Calculated properties

Compound & Symmetry & Theory & Energy of mixing ΔE_mix (reference states: Nb₂O₅ and V₂O₅, both in space group C2/c) [meV atom⁻¹] \\
\hline
Nb₃VO₁₀ (niobium vanadium oxide) & P1 & SevenNet-0+D3(BJ) (machine-learned potential) & 10.77 \\